HNa4O5V [No. 62]; DFT-r2SCAN; formation energy from the elements -2.10 eV atom⁻¹